Within LDA, MgLa2TiO6 [P2_1/c, no. 14] (applied [010]–[100] shear of +0.75%) is found to have an electron band mass of 2.08 m0.
Ge7Sn [Amm2] was studied in GFN1-xTB (tight binding), where its D(E) averaged from about 0.2 eV below to about 0.2 eV above E_F equals 0.028 states/eV per atom.